Computed values

We ran a hydrogen-like model (on r2SCAN+rVV10's band mass) on lithium replacing magnesium in MgGeSb2 (I-42d) (remark: a hydrogen-like estimate) and found that its acceptor level above the VBM is 0.02 eV and its deepest defect transition level, from the nearer of the VBM and CBM is 0.02 eV.